First-principles data

| Formula | System | Method | Remark | Adlayer thickness from the outermost atom of the uncoated surface to that of the adsorbates, disregarding hydrogen [angstrom] |
|---|---|---|---|---|
| bare Al(111) | ordered monolayer of C6H6O (R-OH → RO* + ½ H2, R = phenyl), 4.84 molecules per nm², 2 per cell | rev-vdW-DF2 | this kind of calculation missed its lab check | 5.7 |